Calculated properties

r2SCAN gives a Sn atom occupying a Ga lattice site (Sn_Ga) (next to 4 P) in Ga₂In₅P₅As₂ in Cm, No. 8 (1 in every 6 substituted) a lattice constant a of 7.206 Å, a unit-cell parameter b of 4.161 Å, a c-axis lattice parameter of 23.75 Å, an average distance from the impurity site to the 4 nearest atoms of 2.643 Å and a ΔV_atom/V_atom of 1.623 %.